Simulation summary

SiC (silicon carbide) (P6₃mc, #186), 4H, uniaxial compressive stress along [21̄1̄0] by r²SCAN (remark: past the first instability in r2SCAN) => strain energy (at 18% compressive strain) 748.9 meV/atom, strain energy (at 20% compressive strain) 950.0 meV/atom, strain energy (at 21% compressive strain) 1053.3 meV/atom, strain energy (at 22% compressive strain) 1150.8 meV/atom
Si (Fd-3m), ordered alloy with Sn on 1 of 16 Si sites, neutral Si15Sn cell of symmetry F-43m, in tension along [111], other stresses relaxed by r²SCAN => strain energy (at 15% tensile strain) 213.0 meV/atom, strain energy (at 17.5% tensile strain) 272.8 meV/atom, strain energy (at 20% tensile strain) 332.5 meV/atom, strain energy (at 22.5% tensile strain) 387.4 meV/atom
GaN (gallium(III) nitride) (P6₃mc, #186), wurtzite phase, under pure shear stress on the (0001) plane in the [11̄00] direction by r²SCAN => strain energy (at 35.9% shear strain) 357.6 meV/atom, strain energy (at 36.8% shear strain) 368.7 meV/atom
Cu (copper) (Fm3̄m, #225), compression ∥ [111], all other σ_ij = 0 by r²SCAN (remark: past the first instability in r2SCAN) => strain energy (at 14% compressive strain) 174.1 meV/atom, strain energy (at 16% compressive strain) 223.3 meV/atom, strain energy (at 18% compressive strain) 274.4 meV/atom, strain energy (at 20% compressive strain) 325.0 meV/atom
AlN (aluminum nitride) (P6₃mc, #186), ordered alloy with Be substituting for 1 of 8 Al atoms, wurtzite phase, neutral Al₇BeN₈ cell with P3m1 symmetry, under uniaxial tensile stress in the [0001] direction by r²SCAN => strain energy (at 1% tensile strain) 0.6 meV/atom, strain energy (at 2.5% tensile strain) 3.9 meV/atom, strain energy (at 5% tensile strain) 17.5 meV/atom, strain energy (at 7.5% tensile strain) 43.9 meV/atom, strain energy (at 8.8% tensile strain) 62.0 meV/atom, strain energy (at 10% tensile strain) 83.0 meV/atom
GaAs (gallium(III) arsenide) (F4̄3m, #216), (110) equi-biaxial tensile straining with free Poisson relaxation perpendicular to the plane by r²SCAN => strain energy (at 0.8% biaxial strain) 1.4 meV/atom, strain energy (at 2% biaxial strain) 8.9 meV/atom, strain energy (at 4% biaxial strain) 34.3 meV/atom, strain energy (at 6% biaxial strain) 74.0 meV/atom, strain energy (at 8% biaxial strain) 126.1 meV/atom, strain energy (at 10% biaxial strain) 188.0 meV/atom
Rh (rhodium metal) (Fm3̄m, #225), under uniaxial strain perpendicular to (111), in-plane lattice parameters fixed by r²SCAN (remark: run without spin, though a magnetic state lies lower at the highest stress) => strain energy (at 1.2% tensile strain) 3.2 meV/atom, strain energy (at 3% tensile strain) 19.1 meV/atom, strain energy (at 6% tensile strain) 70.1 meV/atom, strain energy (at 9% tensile strain) 144.0 meV/atom
SiO₂ (silicon dioxide) (P3₁21, #152), α-quartz form, balanced biaxial tensile strain parallel to (0001), with Poisson relaxation along the normal by r²SCAN => strain energy (at 14% biaxial strain) 155.6 meV/atom, strain energy (at 16% biaxial strain) 210.1 meV/atom, strain energy (at 18% biaxial strain) 272.1 meV/atom, strain energy (at 20% biaxial strain) 341.2 meV/atom, strain energy (at 22% biaxial strain) 416.9 meV/atom, strain energy (at 24% biaxial strain) 499.3 meV/atom